{"formula": "F-43m SiGe(110) on Pa-3 PtP2(100)", "xc": "r²SCAN+rVV10 with HSE06 band edges", "valence offset (film less substrate) [eV]": 0.597, "conduction offset (film less substrate) [eV]": -0.152}
{"formula": "film of Nb(110) on BAs(110)", "xc": "r²SCAN+rVV10", "remark": "this method failed a lab check: work of separation", "work of separation [J/m²]": 3.97}